Computed values

At the DFT (r2SCAN) level, CoLa8BaSi6O26 (P3) shows a G of 47 GPa and a Young's modulus of 124 GPa. At the DFT (r2SCAN) level, Cr5W4 (I4/mmm) shows a G of 130 GPa and a Young's modulus of 318 GPa.